Simulation summary

- Pb4SSe3 [I4/mmm]: PBE+rVV10L (remark: doubtful: it includes the strain energy of another functional's geometry) energy relative to the P4/mmm order 0.140 meV/atom
- Li2BrCl [Imma]: DFT-PBEsol energy relative to the P4/mmm order -2.885 meV/atom
- N4Ti3Zr [I4/mmm]: DFT (LDA) (remark: doubtful: it includes the strain energy of another functional's geometry) energy relative to the P4/mmm order 5.504 meV/atom
- Pb3CdTe4 [Imma]: DFT (LDA) (remark: doubtful: it includes the strain energy of another functional's geometry) energy relative to the P4/mmm order -5.536 meV/atom
- PbS3SeSn3 [Pm-3m]: DFT (r2SCAN) energy relative to the P4/mmm order -7.736 meV/atom
- CsSnI2Br [P4/mmm], Pmmm order: DFT (r2SCAN) (remark: doubtful: it includes the strain energy of another functional's geometry) energy relative to the P4/mmm order -0.046 meV/atom
- C4Hf2NbTa [I4/mmm]: DFT-PBEsol (remark: doubtful: it includes the strain energy of another functional's geometry) energy relative to the P4/mmm order 4.471 meV/atom